DFT results

Compound, Space group, Functional, Result, measured
trigonal Ba₂NiPtO₆, "P31m, No. 157", r²SCAN+U, density 7.19 g/cm³; energy above competing phases 7 meV/atom, -
ringwoodite (magnesium orthosilicate), -, DFT-r2SCAN, density 3.58 g/cm³; energy above competing phases 53 meV/atom; cohesive energy 5.80 eV/atom, "density 3.559 g/cm³ (ringwoodite (γ), single crystal)"
cubic V₃Pd₂₁In₈, "Fm3̄m, No. 225", DFT-r2SCAN, density 10.72 g/cm³; cohesive energy 4.17 eV/atom; states at Fermi level 0.445 per eV per atom, -
orthorhombic Pt₆SnBi, "Cmcm, No. 63", DFT-r2SCAN, density 17.81 g/cm³; energy above competing phases 67 meV/atom; cohesive energy 5.15 eV/atom; states at Fermi level 0.55 per eV per atom, -
HfCu3, P63/mmc, DFT-r2SCAN, density 10.87 g/cm³; energy above competing phases 94 meV/atom; cohesive energy 4.59 eV/atom; states at Fermi level 0.66 per eV per atom, -
Al4RhF15, R-3, DFT-r2SCAN, density 3.79 g/cm³; energy above competing phases 18 meV/atom; cohesive energy 5.09 eV/atom, -
orthorhombic CaHg₂O₂, "Cmc2₁, No. 36", DFT-r2SCAN, density 8.36 g/cm³; cohesive energy 3.25 eV/atom, -
Rb2CaZrO4, Pbcm, r²SCAN+rVV10, density 4.78 g/cm³; energy above competing phases -3 meV/atom; cohesive energy 5.50 eV/atom, -
CaCu16Be7Ge8Te32, P-4, HSEsol, density 5.88 g/cm³; energy above competing phases 25 meV/atom, -
cubic Rh₃In₃Bi₄, "Im3̄m, No. 229", r²SCAN+rVV10, density 10.87 g/cm³; energy above competing phases 136 meV/atom; cohesive energy 3.74 eV/atom; states at Fermi level 0.64 per eV per atom, -
monoclinic K₃BiO, "C2/m, No. 12", r²SCAN+rVV10, density 3.27 g/cm³; energy above competing phases 24 meV/atom; cohesive energy 2.61 eV/atom, -
monoclinic Co₂SiP, "P2₁/c, No. 14", DFT-r2SCAN, density 6.50 g/cm³; energy above competing phases -12 meV/atom; cohesive energy 4.89 eV/atom; states at Fermi level 0.17 per eV per atom, -
orthorhombic Ba₂ZnNiO₅, "Amm2, No. 38", DFT-r2SCAN, density 6.03 g/cm³; energy above competing phases 72 meV/atom; cohesive energy 4.73 eV/atom, -
Hg2GaBi, I-42d, r²SCAN+rVV10, density 11.18 g/cm³; energy above competing phases 105 meV/atom; cohesive energy 1.66 eV/atom; states at Fermi level 0.33 per eV per atom, -
monoclinic Be₂GeSiAs₄, "C2, No. 5", r²SCAN+rVV10, density 4.53 g/cm³; energy above competing phases 0 meV/atom; cohesive energy 3.88 eV/atom, -
triclinic Ca₁₆SmCu₃₁O₆₄, "P1̄, No. 2", DFT-r2SCAN, density 5.07 g/cm³; energy above competing phases 20 meV/atom, -
RbNaSr2Ir6Si6, P4mm, r²SCAN+rVV10, density 8.49 g/cm³; energy above competing phases 34 meV/atom; cohesive energy 5.78 eV/atom; states at Fermi level 0.24 per eV per atom, -
Lu4Sc11O21, P-1, DFT-PBEsol, density 6.33 g/cm³; energy above competing phases 23 meV/atom; states at Fermi level 0.10 per eV per atom, -
NdAlO3, R-3c, DFT-r2SCAN, density 6.87 g/cm³; energy above competing phases -74 meV/atom, density 7.03 g/cm³
tetragonal CaNiPd₄Zn₄, "P4/m, No. 83", DFT-r2SCAN, density 8.84 g/cm³; energy above competing phases 94 meV/atom; cohesive energy 3.38 eV/atom; states at Fermi level 0.25 per eV per atom, -
monoclinic Ag(BF₄)F₂, "C2/m, No. 12", r²SCAN+rVV10, density 3.81 g/cm³; energy above competing phases 11 meV/atom; cohesive energy 3.93 eV/atom, -
NaBeAlTe3, C2/c, r²SCAN+rVV10, density 4.33 g/cm³; energy above competing phases 25 meV/atom; cohesive energy 3.38 eV/atom, -
rhombohedral NiHf₈Si₄Te₈, "R3̄m, No. 166", DFT-r2SCAN, density 8.61 g/cm³; energy above competing phases 171 meV/atom; cohesive energy 5.17 eV/atom; states at Fermi level 0.34 per eV per atom, -
cubic Ta₃Co₄Be₇Si, "Fm3̄m, No. 225", DFT-r2SCAN, density 8.99 g/cm³; energy above competing phases 19 meV/atom; cohesive energy 5.27 eV/atom; states at Fermi level 0.42 per eV per atom, -